Calculated properties

| compound | space group | case | functional | remark | DOS near EF (about ±0.4 eV) [states/eV per atom] |
|---|---|---|---|---|---|
| TiCo6Ge6 | P6/mmm, hexagonal | - | LDA | - | 0.858 |
| 1T-TiS2 | P-3m1, trigonal | neutral sulfur monovacancy (VS), under +3% of biaxial strain in the (0001) plane, 27-atom cell | PBE+D3(BJ) | - | 0.371 |
| WTaO4 | P-42_1m, tetragonal | neutral tantalum monovacancy (VTa), 24-atom cell | optB88-vdW | - | 0.382 |
| RuIrBr6 | P-31m | S substituting for Br, 1 in 18 | r2SCAN+rVV10 | doubtful: the average over energy may be far from the value at the Fermi level itself, and can even change the other way | 0.432 |